DFT results

compound  space group  system  theory  remark  computed energy band gap [eV]  experimental value
monoclinic ScRb2SbTe4  P2/m  -  SCAN  -  1.28  -
orthorhombic barium chromate  Cmcm  (001)-oriented surface, 4.0-Å-thick slab  r²SCAN  -  2.99  bulk BaCrO4 (Pnma): band gap = 2.63 eV
tetragonal Rh2Ta  I4_1/amd  (001)-oriented surface, 6.0-Å-thick slab  r2SCAN+SOC  -  0.00  -
GaBN2  P3m1  (11-20) surface, 7.2 Å film  HSE06  -  3.32  -
tetragonal Au2MgCa  P4/mmm  (110)-oriented surface, 7.2-Å-thick slab  HSE06  -  0.00  -
PbGeN6Br2  Pm  -  DSH  -  3.71  -
orthorhombic Cu7Ag3  Pmmm  (110)-oriented surface, 6.1-Å-thick slab  HSE06  -  0.00  -
orthorhombic Pt2Mo  Cmmm  -  r²SCAN  -  0.00  -
monoclinic CdZnHg2S4  Cm  -  LDA  doubtful: the gap is so narrow that the bands may be crossed or inverted  0.14  -
NiFe5  -  slab model of the (010) surface, ~15 Å slab cut parallel to {110} of the cubic parent structure, with Ru occupying the outermost Fe sites  r²SCAN  -  0.00  -
trigonal AlCuPt  P-3m1  (11-20)-oriented surface, 4.2-Å-thick slab  vdW-DF2  -  0.00  -
Mo3TaTi2  -  slab model of the (110) surface, ~9 Å thick  HISS  -  0.00  -
CoNbTi2  -  slab model of the (110) surface, slab thickness of about 8 Å, indexed in the ordered cell, Co atoms nearest the surface replaced with Ir  BEEF-vdW  -  0.00  -
trigonal Zn2Ag2CaBa  P-3m1  (11-20)-oriented surface, 4.7-Å-thick slab  r²SCAN  -  0.00  -
orthorhombic Hg3SSe2  Cmc2_1  -  r²SCAN  -  0.00  -
cubic CoMn2Sb  F-43m  (110)-oriented surface, 6.3-Å-thick slab  HSE03  -  0.00  -